Calculated properties

| Crystal | Space group | Functional | Remark | Energy of mixing from CuO and NiO in the P42/mmc structure [meV/atom] |
|---|---|---|---|---|
| Cu3NiO4 | Fmmm, No. 69 | DFT-PBEsol | doubtful | 1.598 |